Simulation summary

PBE0-D3(BJ) gives the gas-phase reaction PdMe2(cod) → PdMe(cod) + Me (cod: 1,5-cyclooctadiene) a d_reactant(Pd-C), leaving ligand of 2.043 Å, a total bond order to the leaving ligand (Wiberg-Mayer analysis) of 0.68, a relaxed bond stiffness (inverse compliance) of the bond being cleaved of 206 N/m, a sum of Bader atomic charges over the leaving ligand in the reactant of -0.24 e and a vertical bond dissociation energy, electronic energy only of 284 kJ mol⁻¹.